DFT results

| compound | method | remark | ε(0) |
|---|---|---|---|
| amorphous Ta50Nb35La15 oxide | r²SCAN | a learned potential made the glass | 19.8 |
| amorphous Si0.58Al0.2Mg0.14B0.08Ox | r²SCAN | a learned potential made the glass | 5.67 |
| amorphous Ge–Te–S (50 at.% Ge, 19 at.% Te and 31 at.% S) | r²SCAN | a learned potential made the glass | 26.5 |
| amorphous In0.36Zn0.36Ge0.28Ox | r²SCAN | a learned potential made the glass | 13.0 |
| amorphous silicon-carbon-nitrogen (49 at.% Si, 33 at.% C and 18 at.% N, 2.847 g/cc) | r²SCAN | a learned potential made the glass | 11.0 |
| amorphous Si0.65K0.25Ge0.1Ox | r²SCAN | a learned potential made the glass | 5.60 |
| amorphous Ga–Ge–Te–Se (25 at.% Ga, 10 at.% Ge, 5 at.% Te and 60 at.% Se) | r²SCAN | a learned potential made the glass | 10.7 |
| amorphous Ge–As–Se–S (50 at.% Ge, 12 at.% As, 16 at.% Se and 22 at.% S) | r²SCAN | a learned potential made the glass | 17.6 |
| amorphous La0.64Hf0.36Ox | r²SCAN | a learned potential made the glass | 24.2 |
| amorphous Ge–Si–Te–S (30 at.% Ge, 5 at.% Si, 20 at.% Te and 45 at.% S) | r²SCAN | a learned potential made the glass | 12.3 |
| amorphous Si0.5B0.22Mg0.18Al0.1Ox | r²SCAN | a learned potential made the glass | 4.97 |
| amorphous Ge–Sb–Se–S (12 at.% Ge, 19 at.% Sb, 64 at.% Se and 5 at.% S) | r²SCAN | a learned potential made the glass | 15.7 |